First-principles data

Ca2GeO4 in P-3m1 (temperature: 900) was studied in HSE06, where its HSE06 BTE lattice thermal conductivity κ_L in the best-conducting direction at 900 K equals 2.39 W/(m·K), its average isotopically pure lattice thermal conductivity at 900 K (BTE, HSE06) equals 1.65 W/(m·K), its four-phonon scattering fraction for heat-carrying phonons at 900 K (BTE, HSE06) equals 22.1 %, its Λ at κ_cum/κ_L = 0.5 (HSE06 phonon BTE, 900 K) equals 3.4 nm, its κ_L along a at 900 K (HSE06, BTE) equals 1.27 W/(m·K) and its b-axis lattice thermal conductivity at 900 K (HSE06, phonon BTE) equals 1.27 W/(m·K).